Computed values

Within r2SCAN, Cu substituting for Au (next to 9 Au, 1 La and 4 Zn) in LaAu7Zn5 [C2] (1 in 14) is found to have an energy of substitution of 0.52 eV.
The (100) surface of Sc2Si3 [Fdd2] (9.0 Å film) was studied in HSE06, where its calculated band gap E_g equals 0.00 eV.
Zr2PtGa3 [P6_3/mmc, hexagonal] was studied in r2SCAN, where its lattice parameter a equals 5.288 Å and its length of lattice vector c equals 8.366 Å.
Ta5Ti2C7 [R-3m, rhombohedral] was studied in HSEsol, where its average DOS within approximately ±0.4 eV of the Fermi level equals 0.231 states/eV per atom.
Within AM05, ScIn3GaN5 [R3m, rhombohedral] (remark: doubtful: it includes the strain energy of another functional's geometry) is found to have a heat of formation of -0.49 eV/atom.
Within PBEsol, a neutral selenium vacancy (3-fold site) in a sheet of Mg2Al2S2Se3 (simulation box of 36 atoms) is found to have a calculated widest band gap in the vicinity of the Fermi level of 0.322 eV and a calculated HOMO-LUMO gap of 0.322 eV.
a Ca3Sc2HfAs6(0 1 0) slab [C2/m, monoclinic] (17.7 Å slab) was studied in HISS, where its calculated band gap E_g equals 0.00 eV.
A neutral zirconium-on-vanadium antisite defect in ZrVO4F [C2/m, monoclinic] (supercell size: 28 atoms, reference: pure elements) was studied in LDA (remark: doubtful: it includes the strain energy of another functional's geometry), where its formation energy E_f equals 0.48 eV.